First-principles data

According to GGA-PBEsol, BeZn4Se4Te [Cm] has a θD from elastic constants of 283.4 K.
At the HSE level, Ge3C [P63mc, no. 186] shows a θD from elastic constants of 447.9 K.
At the optPBE-vdW level, CsMg4PAs2 [P4/mmm, no. 123] shows a θD from elastic constants of 279.0 K.
At the GGA-PBEsol level, the beryllium cadmium zinc sulfide Be3Cd2Zn2S7 [R3m, no. 160] shows a θD from elastic constants of 368.4 K.
According to vdW-DF2, the cesium rubidium indium fluoride Cs2RbInF4 [P2/m, no. 10] has a θD from elastic constants of 178.7 K.
At the PET-OMAD-S (machine-learned potential) level, Mg4HgSeTe4 [Imm2, no. 44] shows a θD from elastic constants of 157.2 K.
At the GGA-PBEsol level, AgAl2O3Cl [Cm, no. 8] shows a θD from elastic constants of 296.2 K.
According to AM05, Ba2SeH2 [I4/mmm, no. 139] has a θD from elastic constants of 211.7 K.